Compound, System, Method, Remark, Result
uncovered (0001) face of cobalt, "C atom (in C4H9S; bonded to 3 H and C) of reacted BuSH (split into C4H9S (on Co) and H (on Co)), at a coverage of 1.19/nm²", r2SCAN ΔSCF on r2SCAN+rVV10 geometries, not checked against measurements; other products may be lower; the hole is probably overscreened in this small cell, "core-level C 1s binding-energy shift (relative to C bonded to 3 H and C in gaseous BuSH, after adding the adsorbate-free surface's work function) -1.11 eV; final-state (screening) part of the C 1s shift (relative to C bonded to 3 H and C in gaseous BuSH, after adding the adsorbate-free surface's work function) -1.82 eV"
bare amorphous InGaZnO4, "C atom (in C4H10Al; bonded to 3 H and C; C-C 1.54 Å) of reacted AlEt3 (split into C4H10Al (on O) and C2H5 (on Ga)), coverage 0.86 per nm²", PBEsol ΔSCF on r2SCAN+rVV10 geometries, "not checked against measurements; one small patch, and a learned potential made the glass; other products may be lower", core-level C 1s binding-energy shift (relative to C bonded to 3 H and C in gaseous AlEt3) -0.22 eV
bare monoclinic HfO2(-111), "C atom (in C4H10N; bonded to N and 3 C) of reacted SiH2(NHtBu)2 (split into C4H12NSi (on Hf and O) and C4H10N (on Hf)), coverage 0.76 per nm²", HSE06 ΔSCF on r2SCAN+rVV10 geometries, not checked against measurements; other products may be lower, core-level C 1s binding-energy shift (relative to C bonded to N and 3 C in gaseous SiH2(NHtBu)2) -0.50 eV
uncovered (0001) face of ruthenium, "C atom (in C6H7; bonded to 3 H and C) of reacted Pt(MeCp)Me3 (split into C2H6Pt (on Ru), C6H7 (on Ru) and CH3 (on Ru)), at a coverage of 0.99/nm²", PBEsol ΔSCF on r2SCAN+rVV10 geometries, not checked against measurements; other products may be lower, "core-level C 1s binding-energy shift (relative to C bonded to 3 H and C in gaseous Pt(MeCp)Me3, after adding the adsorbate-free surface's work function) -1.27 eV"
(101) surface of α-cristobalite SiO2 bearing 2.4 trimethylsiloxy and 2.4 OH groups per square nanometer, "C atom (in C5H8O2; bonded to H and 2 C) of reacted acetylacetone (enol) (turned into C6H11O2 (with CH3 from the slab, on Si)), at a coverage of 0.61/nm²", HSE06 ΔSCF on r2SCAN+rVV10 geometries, not checked against measurements; one of several forms of this termination; other products may be lower, core-level C 1s binding-energy shift (relative to C bonded to H and 2 C in gaseous Hacac) -1.73 eV
H-covered Si(100)-p(2×1) with all dimers doubly occupied (one H per dimer Si), "C atom (in C2H6Al; bonded to 3 H and Al; one of 2 alike) of the adsorbed product of the step Si-H* + AlMe3 → Si-AlMe2* + CH4, at a coverage of 0.85/nm²", r2SCAN ΔSCF on r2SCAN+rVV10 geometries, not checked against measurements; the product may have lower forms, core-level C 1s binding-energy shift (relative to C bonded to 3 H and Al in gaseous AlMe3) -0.93 eV; initial-state part of the C 1s shift (relative to C bonded to 3 H and Al in gaseous AlMe3) 0.52 eV; final-state (screening) part of the C 1s shift (relative to C bonded to 3 H and Al in gaseous AlMe3) -1.45 eV
bare β-Si3N4(0001), "C atom (bonded to 2 H, C and S) of intact adsorbed EtSH, coverage 0.67 per nm²", HSE06 ΔSCF on r2SCAN+rVV10 geometries, "not checked against measurements; the surface is metastable, as it has a lower form; at best metastable, as a reacted form is lower", "core-level C 1s binding-energy shift (relative to C bonded to 2 H, C and S in gaseous EtSH) -0.04 eV"
pristine α-Al2O3(0001), "C atom (bonded to H and 2 C; C-C 1.39 to 1.40 Å) of intact adsorbed ZrCp(NMe2)3, at a coverage of 0.73/nm²", HSE06 ΔSCF on r2SCAN+rVV10 geometries, "not checked against measurements; partly dissociated, with a bond stretched by over 18%; at best metastable, as a reacted form is lower", "core-level C 1s binding-energy shift (relative to C bonded to H, 2 C and Zr in gaseous ZrCp(NMe2)3) -0.71 eV"
bare W(110), "C atom (in C2H5; bonded to 2 H and C, and to 3 W of the surface) of reacted EtI (split into C2H5 (on W) and I (on W)), coverage 0.88 per nm²", RPBE ΔSCF on r2SCAN+rVV10 geometries, not checked against measurements; other products may be lower, "core-level C 1s binding-energy shift (relative to C bonded to 2 H, C and I in gaseous EtI, after adding the adsorbate-free surface's work function) -1.84 eV"
"bare CoSi2(111), ending in a Si-Co-Si trilayer", "C atom (bonded to 3 H and C) of intact adsorbed Pt(MeCp)Me3, coverage 0.91 per nm²", PBEsol ΔSCF on r2SCAN+rVV10 geometries, not checked against measurements, "core-level C 1s binding-energy shift (relative to C bonded to 3 H and C in gaseous Pt(MeCp)Me3, after adding the adsorbate-free surface's work function) -0.40 eV"
bare Mo(110), "C atom (bonded to H, 2 C and Ru; one of 4 alike) of intact adsorbed Ru(EtCp)2, coverage 0.89 per nm²", PBEsol ΔSCF on r2SCAN+rVV10 geometries, "not checked against measurements; partly dissociated, with a bond stretched by over 18%", "core-level C 1s binding-energy shift (relative to C bonded to H, 2 C and Ru in gaseous Ru(EtCp)2, 1.43, 1.43 and 2.18 Å from its heavy neighbours, after adding the adsorbate-free surface's work function) -0.65 eV"
clean RuAl(110) surface, "C atom (bonded to 3 H and N; one of 6 alike) of intact adsorbed SiH(NMe2)3, at a coverage of 1.00/nm²", PBEsol ΔSCF on r2SCAN+rVV10 geometries, "not checked against measurements; at best metastable, as a reacted form is lower; the hole is probably overscreened in this small cell", "core-level C 1s binding-energy shift (relative to C bonded to 3 H and N in gaseous SiH(NMe2)3, after adding the adsorbate-free surface's work function) -0.44 eV"
"hydroxylated rutile SnO2(110), with 4.7 terminal OH and 4.7 bridging OH per nm²", "C atom (in C3H9Si; bonded to 3 H and Si; one of 3 alike) of the adsorbed product of the step O-H* + SiMe3(NMe2) → O-SiMe3* + HNMe2, coverage 0.78 per nm²", r2SCAN ΔSCF on r2SCAN+rVV10 geometries, not checked against measurements; the product may have lower forms, core-level C 1s binding-energy shift (relative to C bonded to 3 H and Si in gaseous SiMe3(NMe2)) -0.78 eV; initial-state part of the C 1s shift (relative to C bonded to 3 H and Si in gaseous SiMe3(NMe2)) 0.06 eV; final-state (screening) part of the C 1s shift (relative to C bonded to 3 H and Si in gaseous SiMe3(NMe2)) -0.84 eV
Ir(111) with a quarter monolayer of O adsorbed at fcc hollows in a (2×2) pattern, "C atom (bonded to O and Mo, and to O of the surface) of intact adsorbed Mo(CO)6, at a coverage of 0.98/nm²", PBEsol ΔSCF on r2SCAN+rVV10 geometries, "not checked against measurements; partly dissociated, with a bond stretched by over 18%; at best metastable, as a reacted form is lower; a bond of the surface opens", "core-level C 1s binding-energy shift (relative to C bonded to O and Mo in gaseous hexacarbonylmolybdenum, after adding the adsorbate-free surface's work function) -0.84 eV"
clean AlN(10-10) surface, "C atom (in C2H6N; bonded to 3 H and N; one of 2 alike) of reacted SiMe2(NMe2)2 (split into C4H12NSi (on Al and N) and C2H6N (on Al)), at a coverage of 1.08/nm²", r2SCAN ΔSCF on r2SCAN+rVV10 geometries, not checked against measurements; other products may be lower, core-level C 1s binding-energy shift (relative to C bonded to 3 H and N in gaseous SiMe2(NMe2)2) -0.83 eV; initial-state part of the C 1s shift (relative to C bonded to 3 H and N in gaseous SiMe2(NMe2)2) 0.51 eV; final-state (screening) part of the C 1s shift (relative to C bonded to 3 H and N in gaseous SiMe2(NMe2)2) -1.34 eV
"NH2/H-terminated GaN(10-10) (one NH2 on each top-layer Ga, one H on each top-layer N)", "C atom (in C3H9Si; bonded to 3 H and Si; one of 3 alike) of the adsorbed product of the step N-H* + SiMe3(NMe2) → N-SiMe3* + HNMe2, at a coverage of 1.01/nm²", PBEsol ΔSCF on r2SCAN+rVV10 geometries, not checked against measurements; the product may have lower forms, core-level C 1s binding-energy shift (relative to C bonded to 3 H and Si in gaseous SiMe3(NMe2)) -1.50 eV